At the HSEsol+SOC level, the (100) surface of K4OBr2 in I4/mmm (12.8 Å film) (remark: doubtful: it includes the strain energy of another functional's geometry) shows a surface energy of 0.2 J/m2. At the SevenNet-l3i5 (machine-learned potential) level, a neutral Zr vacancy in HfZr2Zn3 in P4/mmm (24-atom cell, from the pure elements) (remark: doubtful: it relaxed to a cell whose proportions differ from the given one's by over 8%) shows a formation energy of 2.1 eV. According to r2SCAN, a neutral Ni-site vacancy (V_Ni) (site 7 of 7) in Cr2Ni13 in P-1, No. 2 (30-atom cell) has a mean outward shift of the defect site's first shell of neighbours of -0.039 Å and a largest shift of a host atom of 0.081 Å. At the PBEsol level, VSn (1 1 0) in I4/mmm, No. 139 (9.0 Å film) shows a computed band gap of 0.0 eV. According to vdW-DF2, a Se atom occupying a Br lattice site (Se_Br) in Sn3Br2I4 in P-3m1, No. 164 (12.5% Se) (remark: doubtful) has a net spin moment of the cell of 0.929 μB. According to HSE06, ordered Nb0.75Ta0.25W1.5Mo0.5 in Immm, No. 71 has a computed band gap of 0.0 eV. According to r²SCAN+SOC, a neutral B interstitial in Zr3Ti3Ge2P in P-62m (27-atom cell, from the pure elements) (remark: doubtful: it includes the strain energy of another functional's geometry) has a formation energy of 1.1 eV. At the r2SCAN level, Nb2Cu (0 0 1) in P4/nmm, No. 129 (9.0 Å film) shows a mean distance to the nearest neighbour of 2.666 Å, a distance between the film's outermost nuclei of 7.000 Å and a shortest distance between two atoms of 2.603 Å.